Computed values

NaAg2YCl6 in R-3 / r²SCAN+SOC / volume 26.0 Å³ per atom
ZrCoZn in Cmcm, under uniaxial strain of -0.8% in the [001] direction / r²SCAN / volume 15.1 Å³ per atom
Ru2Pt in P-6m2 / GGA-PBEsol / density of states within about 0.2 eV of the Fermi level 1.024 states/eV per atom
Mg2Sc2Ni in I4/mmm, +1% biaxial strain in the (001) plane / GGA-PBEsol (remark: without LO-TO splitting) / highest zone-center phonon 276 cm⁻¹
Sc3Cu2Sn3 in P-62m / r²SCAN / density of states within about 0.2 eV of the Fermi level 0.638 states/eV per atom
AgScGeS4 in I-4 / r²SCAN (remark: without LO-TO splitting) / highest zone-center phonon 380 cm⁻¹
ScInBiO2 in I4mm, (001) plane strained biaxially by +2.4% / MACE-MPA-0 (machine-learned potential) / energy relative to the unstrained cell 8.474 meV/atom / mean in-plane stress, positive in tension 2.899 GPa
ordered GaP0.75Sb0.25 in Amm2 / PET-MAD-S 1.6+D3(BJ) (machine-learned potential) (remark: without LO-TO splitting) / highest zone-center phonon 362 cm⁻¹
ordered LaP0.5Sb0.5 in P4/mmm / HSE / volume 31.4 Å³ per atom
MoIr in Cmmm / r²SCAN / lowest optical phonon at the zone centre (negative if imaginary) -106.3 cm⁻¹
Ta8Al in I4/mmm / HSE / density of states within about 0.2 eV of the Fermi level 0.725 states/eV per atom
TiNbNi8Ga2 in P-1 / r²SCAN+rVV10 / volume 11.8 Å³ per atom
PdNi2Ge4 in R-3m, +1.5% biaxial strain in the (0001) plane / r²SCAN / volume 15.5 Å³ per atom
Hf3TiTa4Ge4 in I4mm / PET-OMAD-S (machine-learned potential) / formation energy -0.57 eV per atom
L11 AgSbTe2 / GGA-PBEsol / density of states within about 0.2 eV of the Fermi level 0.258 states/eV per atom / mean Fermi velocity 7.469 10⁵ m/s / shear modulus (Hill average) 21.64 GPa / Young's modulus (Hill average) 58.05 GPa / elastic constant C11 90.93 GPa / elastic constant C12 41.63 GPa
MgMnNi4Au2N2 in I4/mmm / OFR2 (remark: not the ground state) / magnetic moment 0.36 μB per atom
Mg2HgP2 in P3m1 / PET-OMAD-S (machine-learned potential) / elastic constant C44 22.58 GPa / Poisson's ratio (Hill average) 0.349 / longitudinal speed of sound in a polycrystal 4.156 km/s / transverse speed of sound in a polycrystal 1.999 km/s / elastic Debye temperature 248.4 K
RaCd2Sb2 in P-3m1 / r²SCAN-L (remark: doubtful: the gap is so narrow that the bands may be crossed or inverted) / calculated band gap 0.13 eV
LiBaAs in P-6m2 / HSE / calculated smallest direct gap 1.277 eV
SrCaC4N4S4 in C2 / PET-OMAD-S (machine-learned potential) (remark: without LO-TO splitting) / highest zone-center phonon 2057 cm⁻¹
Zr3NiO in Cmcm / HISS / calculated band gap 0.00 eV
MgWS4 in C2/c / rVV10 (remark: without LO-TO splitting) / highest zone-center phonon 460 cm⁻¹
Cu2CdGeSe3Te in Cm, -0.5% uniaxial strain along [010] / MACE-MPA-0 (machine-learned potential) / volume 25.3 Å³ per atom
Au2HgSiSSe3 in Cm / GGA-PBEsol (remark: without LO-TO splitting) / highest zone-center phonon 488 cm⁻¹